First-principles data

| Compound | Space group | Method | Largest atomic magnetic moment [μ_B] | Volume magnetization μ_0M [T] | abs((N_↑ − N_↓)/(N_↑ + N_↓)) at E_F [%] |
|---|---|---|---|---|---|
| Zr-Ti compound Zr₄Ti₃ | P6̄ | r2SCAN | 0.62 | 0.02 | 5 |